DFT results

With PBEsol on HSE06 geometries, we obtain for the tellurium–vacancy pair (VSi–TeSi) in silicon (charge +1, spin 1/2, about Cs symmetry, nucleus: Si with 3 Si at 2.34 Å, with the most spin) a local spin population from Voronoi analysis of 0.387 electrons.